Simulation summary

Task: estimate the PBEsol result for Zn0.67Mg0.33O:Sc with compensating cation vacancies, layered hexagonal with the layers fixed flat, cation-site fractions 12.5% Sc and 6.25% vacant (fully relaxed, single Zn23Mg16Sc6O48 SQS) (remark: not checked against measurements).
Answer: E − Ewz -6.2 meV per formula unit

Q: What does LDA give for rock salt Al0.75Sc0.25N with Si on 8.33% of the cation sites and C on 8.33% of the anion sites (stress-free, one quasi-random Al32Sc12Si4C4N44 cell) (remark: the same calculation in r2SCAN+rVV10 missed its lab check)?
A: The E − Ewz is 150.1 meV per formula unit.